At the r2SCAN level, platinum on the gallium site in luzonite Ga₃AlAs₄ (P4̄3m) (an ordered alloy) shows a Bader charge of the Pt atom (defect charge +2) of -0.30 e.
At the r2SCAN level, platinum on the aluminum site in Al1 In1 P2 (P4̄m2) (remark: this charge state isn't settled) shows a Bader charge of the Pt atom (defect charge +1) of -0.22 e and a Bader charge of the Pt atom (defect charge -1) of -0.29 e.